{"formula": "low-density amorphous InGaZnO4 (4.75 g/cm³)", "case": "O atom (neighbours Ga at 1.92 Å (which has 3 O), Zn at 2.03 Å (4 O), In at 2.23 Å (5 O), In at 2.33 Å (5 O); 2.68 Å from the defect) at interstitial H (charge -1; as H on metal; nearest metals Ga at 1.6 Å, In at 2.2 Å, Zn at 3.5 Å, Zn at 3.8 Å and In at 4.0 Å)", "xc": "r2SCAN ΔSCF", "remark": "not checked against measurements; a learned potential made the glass; usually not the lowest form at this charge; without the cell's charged background, about 0.2 eV higher per unit of positive charge", "ΔBE(O 1s) relative to the O mean in the defect-free film [eV]": -0.04}